Computed values

Q: What does scalar-relativistic ωB97M-V give for the Be + Na system (two neutral atoms in free space) (lowest-energy state found, with respect to the isolated atoms) (remark: not checked against measurements)?
A: The V(r = 0.05 Å) is 9151.6 eV, the V(r = 0.07 Å) is 5875.4 eV, the V(r = 0.1 Å) is 3534.5 eV, the V(r = 0.125 Å) is 2495.8 eV, the V(r = 0.15 Å) is 1837.9 eV and the V(r = 0.2 Å) is 1089.6 eV.

Q: What does HSE06 on r2SCAN geometries give for an O atom (bonded to 2 In and 1 Ga; 2.97 Å from the defect) (the higher in coupling of 2 such) at interstitial H (charge -1; as H on metal; nearest metals In at 1.9 Å, In at 2.0 Å, In at 2.8 Å, In at 3.1 Å and In at 3.4 Å) in amorphous multicomponent oxide with In, Ga and Zn cations in a mole ratio of 2:2:1 (remark: such values missed their lab check; a learned potential made the glass; usually not the lowest form at this charge)?
A: The NQCC C_Q for ¹⁷O is 5.56 MHz.